compound; symmetry; case; theory; remark; surface energy γ [J/m²]
CoNiSi2; #11; (1 0 -1) slab, no spin; r2SCAN meta-GGA; -; 2.25
GdIn13Se21; #146; (0001) slab; r2SCAN+rVV10; -; 0.20
Hf3Zn3N; #227; (1 0 0) slab; r2SCAN meta-GGA; -; 2.11
thorium monosilicide; #63; (1 3 1) slab; r2SCAN meta-GGA; -; 1.31
Ni3Ga2Al; #1; (0 0 1) slab, no spin; r2SCAN meta-GGA; -; 1.53
Sc3RuBr4; #62; (1 0 1) slab; r2SCAN+rVV10; -; 0.16
Ba4P2S; #62; (1 0 0) slab; r2SCAN+rVV10; -; 0.57
TiTa3Re4; #166; (01-18) slab; r2SCAN meta-GGA; -; 3.38
AgAuSc2O4; Pbcm; (110) surface; r2SCAN+rVV10; -; 1.25
pyrochlore scandium pyrogermanate; -; (1 1 1) slab; r2SCAN meta-GGA; may be polar; 1.94
Ta3O2; #123; (0 0 1) slab; r2SCAN meta-GGA; -; 1.75
YGe3; Cmcm; (041) surface; DFT-LDA; -; 1.09
W3FeB3; Cmcm; (130) surface; r2SCAN meta-GGA; -; 2.99
SrY2Al2Ge2Te3; #8; (1 3 -1) slab; r2SCAN+rVV10; perhaps lowered by a distortion; 0.71
LiCaLaTeO6; #7; (0 1 0) slab; r2SCAN meta-GGA; -; 1.05
Ba2Gd5Te7; #139; (0 0 1) slab; r2SCAN meta-GGA; -; 0.27
CdZn2Sn3N6; #82; (1 1 4) slab; r2SCAN+rVV10; may be polar; 2.10
BaGa4O7; #15; (1 0 0) slab; r2SCAN meta-GGA; -; 1.10
MgZnO2; I-42d; (112) surface; r2SCAN meta-GGA; -; 1.67
aluminum tantalate; #152; (01-11) slab; r2SCAN meta-GGA; perhaps lowered by a distortion; 1.05
Li5Ga2SbSe8; #111; (1 0 3) slab; r2SCAN+rVV10; -; 0.51
scandium oxyorthosilicate; #15; (0 0 1) slab; r2SCAN meta-GGA; -; 1.40
TlRhGeSeS3; #148; (0001) slab; r2SCAN meta-GGA; -; 0.07
Pt6CuTe; #225; (1 1 0) slab; r2SCAN+rVV10; perhaps lowered by a distortion; 1.26
Bi12RhTa2ReO28; #1; (1 0 0) slab; r2SCAN meta-GGA; may be polar; 0.55
Ag2BeSnSe4; #82; (1 1 4) slab; r2SCAN+rVV10; -; 0.59
NaY2Al7C7; #164; (0001) slab; r2SCAN meta-GGA; -; 0.77
SrMgB2O5; #15; (1 1 0) slab; r2SCAN meta-GGA; -; 0.65
TlBa2F5; #160; (0001) slab; r2SCAN+rVV10; -; 0.10
Y2BiO2; Amm2; (102) surface; r2SCAN meta-GGA; -; 0.70
Mg4Zn7O11; #9; (0 1 0) slab; r2SCAN meta-GGA; -; 1.24
V2Si2O8(OH)2·H2O; #2; (1 1 0) slab; r2SCAN+U+rVV10; -; 0.23